First-principles data

amorphous SiO2 with 4.1 OH per nm², reaction O-H* + Hf(NMe2)4 → O-Hf(NMe2)3* + HNMe2 (Hf(NMe2)4 = tetrakis(dimethylamido)hafnium) at a full inhibitor layer of 2,2,6,6-tetramethyl-3,5-heptanedione (enol) (bound by Hthd + OH* → C11H19O2* + H2O; 1.4 per nm²), less one molecule per cell,, 1.45 nm² cell
functional: HSE06-D3(BJ)//r2SCAN+rVV10
remark: not checked against measurements; one patch of a glass that a learned potential made; other bonds change too; the slab has a lower form
energy of the adsorbed products relative to the separated reactants: -3.52 eV
reaction energy to the fully separated products, referenced to the separated reactants: -1.69 eV

the reaction SiH2Cl* → SiHCl* + H* on Sc/Si-terminated ScSi(010) (axes c < a < b)
functional: rev-vdW-DF2
remark: this method missed its lab check; no saddle, as the path falls straight to the products; the top lies below the separated reactants or products
maximum energy along the proposed reaction path, relative to the adsorbed reactant: 0.09 eV

gas-phase reaction between MoO2Cl2 and H2 yielding the addition product Mo(OH)2Cl2
functional: PBE0-D3(BJ)//ωB97X-D3(BJ)
remark: not checked against measurements
activation enthalpy ΔH‡ at 298 K for the singlet pathway from isolated reactants: 190.9 kJ mol⁻¹

MgO (magnesium oxide) (space group Fm-3m), B replacing Mg, in its lowest form at each charge
functional: DFT-HSE06
remark: the supercell may bias an open shell's anisotropy; not checked against measurements
CTL (+1/0) referenced to the valence band edge, cell volume changed hydrostatically by -1.5%: 5.682 eV
CTL (+1/0) referenced to the valence band edge, cell volume changed hydrostatically by +1.5%: 5.710 eV
charge transition level ε(+1/0) relative to the VBM at -2% biaxial strain in the (001) plane, most favorable defect orientation: 5.627 eV
charge transition level ε(+1/0) relative to the VBM at +2% biaxial strain in the (001) plane, most favorable defect orientation: 5.702 eV
(+1/0) charge transition level above the VBM at -1% strain under uniaxial stress along [110], most favorable defect orientation: 5.646 eV
(+1/0) charge transition level above the VBM at +1% strain under uniaxial stress along [110], most favorable defect orientation: 5.647 eV